At the HSE06 hybrid DFT level, MgHgS$_{2}$ (space group Pna2$_{1}$) shows a theoretical E$_{g}$ of 2.40 eV. According to r2SCAN meta-GGA, CaY$_{4}$Zn$_{5}$ (space group P4/mmm) has a B$_{0}$ of 58 GPa. According to r2SCAN+rVV10, CuWNO$_{6}$ (space group P2$_{1}$/c) has a total magnetic moment per atom of 0.03 μ_B/atom. At the r2SCAN+rVV10 level, Pb$_{2}$TiO$_{6}$ (space group P2/c) shows a total magnetic moment per atom of 0.00 μ_B/atom. According to r2SCAN+DMFT at 600 K with a fixed double counting, Nb4Fe7Si (space group P-3m1) (double counting: fixed, bands: r2scan, kelvin: 600) has a magnetic-ion PDOS normalized to the total DOS at the poorer DMFT gap edge (0 when the gap is absent or determined by a wide band) of 0.00 %. According to r2SCAN meta-GGA, FePd$_{3}$Al$_{4}$ (space group Im$\bar{3}$m) has a formation energy per atom of -0.73 eV atom⁻¹. At the r2SCAN meta-GGA level, Nb$_{3}$Mn$_{3}$Si$_{2}$B (space group P$\bar{6}$2m) shows a cell volume per atom of 13.4 Å³ per atom. At the r2SCAN+rVV10 level, NbCuSiSb (space group Pmmn) shows a total magnetic moment per atom of 0.00 μ_B/atom.